Simulation summary

Compound	Case	Theory	Remark	Result
Pbcn ZrO2 (111) slab in vacuum (5 cation layers)	each surface loses 2 O per 48 Å² cell and gains 2 F per O lost, hkl referred to a 5.0 × 5.6 × 5.2 Å cell	r²SCAN+rVV10	not checked against measurements; the Pbcn crystal isn't quite a minimum; the bare film is only metastable	energy change from the bare film (per O replaced by 2 F, taking up HF and giving off H2O, negative if favorable) -2.547 eV; change in ionisation energy from the bare film (from the bulk band edge, mean of both faces) 1.45 eV
isolated slab with 8 metal-atom layers built from bulk ferroelectric Pca21 Hf0.5Zr0.5O2 in the (011) orientation	c-axis polar, Hf and Zr planes alternating, in-plane biaxial strain of +1.5%, 1 × (OH⁻ on +P, H⁺ on −P) per 39 Å² cell	one-shot HSE06 on r²SCAN+rVV10 orbitals and geometries	not checked against measurements; the bare film is only metastable	energy change from the bare film (per pair of charges put on the faces, taking up H2O, negative if favorable) -2.935 eV
a free-standing (011) film of 5 cation layers cut from polar orthorhombic (Pmn21) HfO2	indexed on a 3.4 × 5.1 × 3.8 Å cell, with 1 × (F⁻ added on the positive face and O replaced by F on the negative face) per 43 Å² cell	one-shot HSE06 on r²SCAN+rVV10 orbitals and geometries	not checked against measurements; includes the effect of the field from its faces' net charge; it may have no barrier to the lower form; rough, as the bare film leaves this phase; only metastable	energy change from the bare film (per pair of charges put on the faces, taking up HF and giving off H2O, negative if favorable) -0.006 eV